First-principles data

1. YbAu [Pm-3m]: r2SCAN reflectance dip wavelength 460 nm, minimum reflectance of the dip 29 %
2. intermetallic SrPdAu2 [R-3m, no. 166]: r2SCAN DOS at the Fermi level (SOC included) 0.29 per eV per atom
3. intermetallic VCoPdPt [I-4m2, no. 119]: r2SCAN ρλ along the worst axis 16.7 ×10⁻¹⁶ Ω m², degree of transport spin polarisation 19 %
4. cesium titanium sulfide (Cs6TiS4) [P63mc, no. 186]: r2SCAN+rVV10 number of electrons per f.u. not assigned to any atom 0.25
5. Cr3VTe8 [P-1]: r2SCAN+rVV10 magnitude of the spin contribution to the chromium magnetic moment in the presence of SOC 2.93 μ_B, magnitude of the spin contribution to the vanadium magnetic moment in the presence of SOC 1.47 μ_B, magnitude of the spin contribution to the tellurium magnetic moment in the presence of SOC 0.18 μ_B, total spin magnetic moment with spin-orbit coupling 8.74 μB per formula unit
6. intermetallic Sr2Ca7 [P-31m, no. 162]: r2SCAN 11 component of the elastic stiffness tensor in Voigt notation 31.0 GPa, 12 component of the elastic stiffness tensor in Voigt notation 9.8 GPa, 13 component of the elastic stiffness tensor in Voigt notation 7.1 GPa, 33 component of the elastic stiffness tensor in Voigt notation 34.9 GPa, 44 component of the elastic stiffness tensor in Voigt notation 7.0 GPa, 15 component of the elastic stiffness tensor in Voigt notation 5.2 GPa
7. CoTa3(PO4)6 [P1]: r2SCAN+U hole effective mass at 11° from the c* axis 12 m_0, hole effective mass at 13 degrees from the direction perpendicular to the bc plane 18 m_0, hole effective mass at 11° from the b axis 25 m_0
8. C12H14I6N2 [P-1, no. 2]: r2SCAN+rVV10 energy above the ground-state hull 155 meV per atom, cohesion energy 4.31 eV atom⁻¹, mass density 3.06 g/cm3, ΔE_f with SOC -0.082 eV atom⁻¹
9. calcium chromium tantalum oxide (Ca2CrTa2O8) [P-1, no. 2]: r2SCAN+U average volume per atom 13 Å3/atom
10. intermetallic Y2Pd3Au4 [C2/m, no. 12]: r2SCAN average Bader volume of Y 13.4 Å3, average Bader volume of Pd 18.3 Å3, average Bader volume of Au 20.9 Å3
11. S2Si [P21/c, no. 14]: r2SCAN+rVV10 modulus of rigidity (G) 11.0 GPa, E 27.6 GPa, Poisson ratio 0.26, mass density 2.23 g/cm3, bulk modulus 16.8 GPa, universal anisotropy factor A_U 6.7; vs expt.: S2Si (orthorhombic, Ibam): density = 2.02 g/cm³
12. lithium thallium vanadium chloride (LiTl2VCl5) [Cmc21, no. 36]: r2SCAN+U+rVV10 average Bader charge of Li 0.90 e, average Bader charge of Tl 0.75 e, average Bader charge of V 1.44 e, average Bader charge of Cl -0.77 e